Calculated properties

[LDA] D022 TaAl3 (I4/mmm), Be substituting for Al (site 1 of 2), 3.7% Be: average DOS within approximately ±0.4 eV of the Fermi level = 0.206 states/eV per atom
[rev-vdW-DF2] A15 Ta3Au (Pm-3n): average DOS within approximately ±0.4 eV of the Fermi level = 1.109 states/eV per atom
[r2SCAN+SOC] rhombohedral AlCu3Ag3 (R3m), substitutional In impurity at the Ag site (In_Ag) (site 3 of 3), sublattice concentration 1/12: average DOS within approximately ±0.4 eV of the Fermi level = 0.276 states/eV per atom
[r2SCAN] ZrNi2Si2 (I4/mmm), Sc substituting for Zr, 1 in 5: average DOS within approximately ±0.4 eV of the Fermi level = 0.585 states/eV per atom
[LAK] triclinic ordered SnSi2.5Ge1.5C2 (P1): average DOS within approximately ±0.4 eV of the Fermi level = 0.097 states/eV per atom
[LDA] Ca2Co4Ga5Ge (Cm), middle pair: average DOS within approximately ±0.4 eV of the Fermi level = 0.647 states/eV per atom
[PBEsol] paramontroseite vanadium dioxide, substitutional H impurity at the O site (H_O) (site 1 of 2), sublattice concentration 1/16: average DOS within approximately ±0.4 eV of the Fermi level = 0.531 states/eV per atom, degree of spin polarisation around E_F = 84.93 %, total spin moment per cell = 9 Bohr magnetons, largest local magnetic moment (spin contribution) = 0.973 Bohr magnetons
[HSE06] tetragonal Au2CoSc3 (P4/mmm), substitutional Zn impurity at the Au site (Zn_Au), Zn doping level: 5.56%: average DOS within approximately ±0.4 eV of the Fermi level = 0.417 states/eV per atom, degree of spin polarisation around E_F = 15.05 %, largest local magnetic moment (spin contribution) = 1.619 Bohr magnetons
[HSE06] TiCoSi (P31m), Y substituting for Ti, 1 in 9: average DOS within approximately ±0.4 eV of the Fermi level = 0.339 states/eV per atom
[HSE06] L12 Ni3Ge (Pm-3m), As substituting for Ge, 25% As (remark: doubtful: the average over energy may be far from the value at the Fermi level itself, and can even change the other way): average DOS within approximately ±0.4 eV of the Fermi level = 0.301 states/eV per atom
[r2SCAN+SOC] rhombohedral WNb3 (R-3m), neutral W vacancy (V_W), cell size N_atoms = 32: average DOS within approximately ±0.4 eV of the Fermi level = 1.079 states/eV per atom
[v2-sregTM] orthorhombic Ga2CuPdBa (Cmme): average DOS within approximately ±0.4 eV of the Fermi level = 0.538 states/eV per atom